Calculated properties

When a near-interface oxygen vacancy in the Al₂O₃/Ga-terminated GaAs(001) stack (1.3 Å into the amorphous Al2O3 from interface 2, the lower cation-terminated (001) face of GaAs against Al2O3, at a site bonded to 2 Al + 1 Ga) is calculated with HSE06 (remark: one site in one model; this method missed its lab check), the (+1/0) charge transition level above the VBM of GaAs is 0.73 eV, the Ec − E(+1/0), GaAs is 0.52 eV, the Et − Ev (+1/0), a-Al₂O₃ is 3.49 eV and the separation between the amorphous Al₂O₃ conduction-band edge and the +1/0 trap level, EC − Et is 1.95 eV.
When a near-interface oxygen vacancy in the HfO₂/Ga-terminated GaAs(001) stack (0.4 Å into the amorphous HfO2 from interface 2, the lower cation-terminated (001) face of GaAs against HfO2, at a site bonded to 2 Ga + 1 Hf) is calculated with r²SCAN (remark: one site in one model; one charge is only metastable; a lower structure may be missing; the same calculation in HSE06 missed its lab check), the (+2/0) charge transition level above the VBM of GaAs is -0.18 eV.
We ran HSE06 on a vacant As site close to the coherent, pseudomorphic Al₀.₂₅Ga₀.₇₅As/GaAs(001) interface (7.8 Å into the Al0.25Ga0.75As from interface 2, at a site bonded to 1 Al + 3 Ga) (remark: one site in one model; this method missed its lab check) and found that its (+1/-1) charge transition level above the VBM of GaAs is 0.64 eV, its Ec − E(+1/-1), GaAs is 0.60 eV, its (+1/-1) charge transition level above the VBM of Al₀.₂₅Ga₀.₇₅As is 0.78 eV and its Ec − E(+1/-1), Al₀.₂₅Ga₀.₇₅As is 0.79 eV.